{"formula": "Rh(Me-amd)(CO)₂* -> Rh(CH₃NC(CH₃)NCH₂)(CO)₂* + H* on Rh(111) with 6.4×10¹⁴ CH₃ cm⁻² preadsorbed", "case": "1.57 nm² cell, Me-amd: N,N'-dimethylacetamidinate", "xc": "r2SCAN+rVV10//rev-vdW-DF2", "remark": "the same calculation in rev-vdW-DF2 missed its lab check on clean surfaces' barriers; the slab's lower magnetic state isn't used", "intrinsic activation energy of the surface step, from the adsorbed reactant [eV]": 0.97, "transition-state destabilization relative to the clean surface, both energies referenced to the gas (positive = less stable) [eV]": 1.40}
{"formula": "Ni(CH₂CHCH₂)₂(a) → Ni(CH₂CHCH₂)(a) + CH₂CHCH₂(a) at the Al-terminated Ni₂Al₃(101̄1) surface", "xc": "optB88-vdW//rev-vdW-DF2", "remark": "the same calculation in rev-vdW-DF2 missed its lab check", "intrinsic activation energy of the surface step, from the adsorbed reactant [eV]": 0.21, "saddle-point energy with respect to the gaseous reactant [eV]": -3.27}